DFT results

- HZO [Pc, #7], pair made of a Ga atom occupying a Hf lattice site and a N atom occupying an O lattice site (Ga_Hf–N_O), polar orthorhombic phase, Hf and Zr in alternate (001) planes, charge +1, spin 1/2, on the O site with 2 Hf and 1 Zr at a mean 2.11 Å, about C1 symmetry, nucleus: Zr with 7 O at 2.04 to 2.31 Å, 3.08 Å from the atom with the most spin: r2SCAN on HSE06 geometries (remark: the isotropic part lacks core polarization; in a test radical the isotropic part was over 25% off the all-electron value) Zr-91 spin-dipolar hyperfine constant A_dip (A∥ = A_iso + 2A_dip) -2.74 MHz
- monoclinic zirconium dioxide, pair made of a Ti atom occupying a Zr lattice site and an O vacancy (Ti_Zr–V_O), charge -1, spin 1/2, on the O site with 3 Zr at a mean 2.09 Å, about C1 symmetry, nucleus: Zr with 6 O at 2.04 to 2.29 Å, 3.36 Å from the atom with the most spin: DD-PBE0 on HSE06 geometries (remark: hardly checked against measurements for such a metal; the isotropic part lacks core polarization) Zr-91 spin-dipolar hyperfine constant A_dip (A∥ = A_iso + 2A_dip) -2.15 MHz
- α-quartz SiO2 [P3221], Hf on Si's site next to Zr on Si's site, charge +1, spin 1/2, about C1 symmetry, nucleus: Zr with 6 O at 1.90 to 2.82 Å, part of the defect, 2.19 Å from the atom with the most spin: PBEsol on HSE06 geometries (remark: the isotropic part lacks core polarization) Zr-91 spin-dipolar hyperfine constant A_dip (A∥ = A_iso + 2A_dip) -0.17 MHz